Calculated properties

LDA run on ordered W0.5Mo0.5Se2 [No. 187], +1.5% (0001) biaxial strain finished: harmonic average of the effective mass of holes over crystal directions = 0.797 m₀, strain energy per atom = 6.011 meV/atom, average in-plane normal stress (+ tensile, − compressive) = 3.380 GPa
vdW-DF-cx run on Al2 La1 O6 Y1 [No. 123] finished: harmonic average of the effective mass of holes over crystal directions = 1.341 m₀
r²SCAN run on MgGeO3 [P4mm], at 1 GPa (remark: doubtful) finished: harmonic average of the effective mass of holes over crystal directions = 1.164 m₀
LDA run on ordered W0.25Mo0.75Te2 [No. 25] finished: harmonic average of the effective mass of holes over crystal directions = 1.500 m₀
GGA-PBEsol run on Ag1 As1 Hg1 S3 [No. 9], -4.5% (001) biaxial strain, out-of-plane dimension fixed (remark: doubtful) finished: harmonic average of the effective mass of holes over crystal directions = 0.572 m₀
GGA-PBE run on In4AlP5 [Imm2], -1.6% biaxial strain in the (100) plane finished: harmonic average of the effective mass of holes over crystal directions = 0.179 m₀, strain energy per atom = 5.514 meV/atom, average in-plane normal stress (+ tensile, − compressive) = -2.130 GPa
PW91 run on Pb5STe4 [I4/mmm] finished: harmonic average of the effective mass of holes over crystal directions = 0.131 m₀
PBE+D3(BJ) run on Ga3 In1 S1 Se3 [No. 156], uniaxial [0001] strain of +1.5%, laterally clamped finished: harmonic average of the effective mass of holes over crystal directions = 0.268 m₀
r2SCAN+rVV10 run on S5 Se1 Sn3 [No. 156] finished: harmonic average of the effective mass of holes over crystal directions = 0.555 m₀
GGA-PBEsol run on Al1 As1 Ga1 P1 [No. 6], uniaxial [010] strain of -4.5%, laterally clamped finished: harmonic average of the effective mass of holes over crystal directions = 0.230 m₀, strain energy per atom = 21.79 meV/atom, σ_uniaxial (tensile > 0) = -7.346 GPa
GFN1-xTB (tight binding) run on ordered W0.25Mo0.75S2 [No. 187] (remark: doubtful: it relaxed to a cell whose proportions differ from the given one's by over 8%) finished: harmonic average of the effective mass of holes over crystal directions = 0.862 m₀, polycrystalline shear modulus in the Voigt-Reuss-Hill approximation = 27.13 GPa, Hill Young's modulus EH = 70.06 GPa, elastic stiffness constant C11 = 163.1 GPa, elastic stiffness constant C12 = 41.53 GPa
GGA-PBEsol run on ilmenite-type MnGeO3 [R-3], at 15 GPa (remark: doubtful) finished: harmonic average of the effective mass of holes over crystal directions = 2.504 m₀
PBEsol+U run on Ba2 O6 Ti1 Zr1 [No. 99], -2.4% (001) biaxial strain (remark: doubtful) finished: harmonic average of the effective mass of holes over crystal directions = 1.367 m₀
GGA-PBEsol run on ordered Hf0.25Ti0.75O2 [No. 65] finished: harmonic average of the effective mass of holes over crystal directions = 2.460 m₀
GGA-PBE run on Ge1 Se1 Sn1 Te1 [No. 160], +0.5% (11-20) biaxial strain (remark: doubtful) finished: harmonic average of the effective mass of holes over crystal directions = 0.157 m₀
GGA-PBEsol run on Al5C3N [P63/mmc], +1% uniaxial strain along [0001] finished: harmonic average of the effective mass of holes over crystal directions = 0.694 m₀, strain energy per atom = 1.003 meV/atom, σ_uniaxial (tensile > 0) = 2.926 GPa